Simulation summary

hydroxylated α-cristobalite SiO₂(101) (single silanols, 4.9 OH/nm²), band of the bend of OH bonded to Si (mixed with the Si-O stretch of OH bonded to Si; motion of the slab's own bonds; the lower in wavenumber of 2 such; one mode per cell) at the reacting site before the step O-SiMe3* + SiCl4 → O-SiCl3* + SiMe3Cl (earlier: SiMe3(NMe2) binds at O-H and loses NMe2 as HNMe2), lateral cell size 1.6 nm² by PBEsol (remark: such values missed their lab check in r2SCAN+rVV10) -> harmonic vibrational frequency 874 cm^-1